Computed values

DFT (PBEsol) gives Ag₂ScY (P4/mmm) a V/N of 21 Å^3/atom.

r2SCAN meta-GGA gives LaMg₄ (I4/m) a ρλ product along [001] of 21.73 10⁻¹⁶ Ω m².

r2SCAN+D3(BJ) predicts that Sn₂Te₆Ti (P3̄1m) has a lowest optical phonon frequency at Γ (imaginary shown as negative) of 31.63 cm-1.

AM05 predicts that AgZnZr₂ (P4/mmm) has a D(E) averaged from about 0.2 eV below to about 0.2 eV above EF of 0.958 states/eV per atom and an average vF of 3.580 10⁵ m/s.

PET-OMat-S (machine-learned potential) predicts that BaSrSn (P4/nmm) has a lowest optical phonon frequency at Γ (imaginary shown as negative) of 40.03 cm-1.

DFT-LDA predicts that trigonal Bi₂Ge₂Te₅ has a V/N of 30 Å^3/atom.

DFT (PBEsol) predicts that AlCo₂Si₂ (P3̄m1) has a ΔHf of -0.6 eV atom⁻¹.

PET-OMAD-S (machine-learned potential) predicts that Nb5Ta (C2/m) has an isotropic shear modulus μ (Hill approximation) of 21.83 GPa, a polycrystalline Young's modulus (Hill) of 62.51 GPa, a Voigt-Reuss-Hill Poisson ratio ν_VRH of 0.431, a polycrystalline longitudinal elastic wave velocity vl of 4.218 km/s, a S-wave velocity of the polycrystalline material of 1.465 km/s and an elastic-constant Debye temperature TD of 190.8 K.

DFT (PBEsol) gives ZnTlAlSe3Te (P1) (-1.5% biaxial strain in the (001) plane) (remark: without LO-TO splitting) a highest optical phonon frequency at Γ of 353 cm-1.

PET-OMat-S (machine-learned potential) gives AgAuInPd (Pmmm) a bulk modulus B of 111 GPa.

r2SCAN+D3(BJ) gives AsGaGeSe (P3m1) a ΔHf of -0.4 eV atom⁻¹.

DFT (PBEsol) gives Cd₂S₂Te₃Zn₃ (R3m) a V/N of 27 Å^3/atom.

vdW-DF-cx gives Pb₃SeSn₂Te₄ (I4mm) a theoretical VBM–CBM gap of 0.3 eV.

HISS predicts that In3Al2P2Sb3 (R3m) has a V/N of 28 Å^3/atom.

r2SCAN meta-GGA gives MgSe₄Te₂Zn₅ (P31m) an a-axis lattice constant of 7.172 Å, a lattice constant c of 6.804 Å, a D_calc of 5.053 g/cm3, an average nearest-neighbor distance of 2.497 Å and an average distance between Zn and its 4 nearest neighbours of 2.531 Å.

Stillinger-Weber (force field) gives Cd₂HgTe₄Zn (P3m1) (+4.5% shear, axes [0001] and [112̄0]) a strain energy Es of 3.265 meV per atom and a shearing stress of 0.726 GPa.

r2SCAN meta-GGA predicts that ZnCrF6 (R-3) (-1.2% uniaxial strain along [0001]) (remark: without LO-TO splitting) has a highest optical phonon frequency at Γ of 647 cm-1.

rev-vdW-DF2 gives BaOCl (C2/m) a hole eff. mass (directional harmonic avg.) of 5.588 m0.

r2SCAN+D3(BJ) predicts that Br₅ClHfRb₂ (I4mm) has a ΔHf of -2.1 eV atom⁻¹.

r2SCAN meta-GGA predicts that Ba₃MgO₄ (Pm3̄m) has a V/N of 19 Å^3/atom.

WC gives Br₂GaI (P6₃/mmc) ((112̄0) plane strained biaxially by -0.5%) a V/N of 39 Å^3/atom.

PET-OMat-S (machine-learned potential) gives MoTa₂V₂W (P4mm) a V/N of 16 Å^3/atom.

AM05 predicts that Cd6ZnS7 (R3m) (remark: doubtful: it includes the strain energy of another functional's geometry) has a ΔHf of -0.6 eV atom⁻¹.

bond-order (force field) predicts that zinc-blende cadmium(II) selenide (+3% strain along the [110] axis, no transverse cell relaxation) has a strain energy Es of 6.202 meV per atom and a uniaxial stress (tension positive) of 2.349 GPa.